Calculations on a platinum interstitial defect in low quartz (SiO<sub>2</sub>) (total magnetic moment 0 μB for q = 0 and 1 μB for q = -1) with DFT (r2SCAN) (remark: one charge is never the lowest (negative U); one vibration describes it poorly; from an extrapolated curve; such values missed their lab check) yield a S<sub>HR</sub> in charge state -1, from the geometry of charge state 0 of 160.
With rev-vdW-DF2, we obtain for the reaction Ni(cyclo[C(CHCH3)CHCHCHCH])* → Ni* + cyclo[C(CHCH3)CHCHCHCH]* on Ni(111) a Ni-C bond length in the transition state (breaking bond) of 2.59 Å, a magnitude of the TS imaginary frequency with the slab atoms held fixed of 62 cm⁻¹, a transition-state net Bader charge of the adsorbate of -0.35 e and a ZPE(TS) − ZPE(reactant state) of 0.00 eV.
With B2GP-PLYP-D3(BJ)//ωB97X-D3(BJ), we obtain for the electron-induced dipolar dissociation of gaseous AgCl(C<sub>2</sub>H<sub>4</sub>) into Cl⁻ and Ag(C<sub>2</sub>H<sub>4</sub>)⁺ (remark: not checked against measurements) a thermodynamic threshold (T = 0 K) of 6.70 eV.
With PBE0-D3(BJ), we obtain for the gas-phase reaction RuCpI(CO)2 → RuI(CO)2 + Cp (remark: not checked against measurements) an enthalpy of bond dissociation at 298 K of 357.8 kJ/mol and a molar reaction entropy Δ_rS_m at 298 K and 1 bar of 221 J/(mol K).
Calculations on Sn on Al's site next to a vacancy of Al in wurtzite AlN [P63mc] (in the lowest form on its migration path) with hybrid DFT (HSE06) (remark: a rival form or path lies close; not checked against measurements) yield a P<sub>min</sub> (q = -2, E<sub>F</sub> at VBM), lowest principal value of the elastic dipole tensor P<sub>ij</sub> (P > 0 for expansion) of -0.7 eV, an intermediate principal component of the defect elastic dipole in charge state -2, Fermi energy at the valence-band maximum, positive for a defect that expands the host of 26.4 eV and a largest principal elastic dipole component, q = -2, Fermi level referenced to and set at the VBM (positive sign for lattice dilation) of 26.4 eV.
Calculations on gaseous SnF4(NH3) (name: amminetetrafluorotin) with binary-encounter-Bethe (BEB) theory on Hartree-Fock orbitals with an ωB97M-V threshold (remark: not checked against measurements) yield a total cross section for ionization by electron impact at 200 eV of 8.17 Å², a total cross section for ionization by electron impact at 500 eV of 5.35 Å² and a total cross section for ionization by electron impact at 1000 eV of 3.39 Å².
With rev-vdW-DF2, we obtain for the reaction Mo(NH2)Br4* → Mo(NH)Br4* + H* on Mo/N-terminated β-Mo2N(001) (remark: this method missed its lab check) an activation energy from the adsorbed reactant of 1.29 eV.
Calculations on the reaction SiCl* + H* → HCl* + Si* on Si-terminated MnP-type RhSi(011) (axes b < a < c) with optB88-vdW//rev-vdW-DF2 (remark: the same calculation in rev-vdW-DF2 missed its lab check) yield an energy barrier measured from the isolated adsorbed reactants of 1.45 eV.